Calculated properties

Q: What does RPBE ΔSCF on r2SCAN+rVV10 geometries give for a surface Ti atom (bonded to 3 O and H, and to Cl of the adsorbate; 0.6 Å above the adsorbate-free surface's top heavy atom) beside intact adsorbed TaCl5 on O/TiN(111) (1 ML in bulk-continuation N sites, 1/3 of the O present as OH) (1.08 nm⁻² coverage) (remark: its lab check passed, but had no case like this; an idealized termination; a bond of the surface opens)?
A: The Ti 2p3/2 chemical shift referenced to the substrate's own Ti 2p3/2 line is 1.03 eV.

Task: estimate the PBEsol ΔSCF on r2SCAN+rVV10 geometries result for a surface Ti atom (bonded to 8 Si, and to Cl of the adsorbate; level with the adsorbate-free surface's top heavy atom; one of 2 alike) beside reacted SiMe2Cl2 (split into C2H6ClSi (on Si and Ti) and Cl (on Ti)) on bare C54-TiSi2(001) (coverage 0.64 per nm²) (remark: its lab check passed, but had no case like this; the thin slab distorts; the surface is metastable, as it has a lower form; other products may be lower).
Answer: Ti 2p3/2 chemical shift referenced to the substrate's own Ti 2p3/2 line 0.58 eV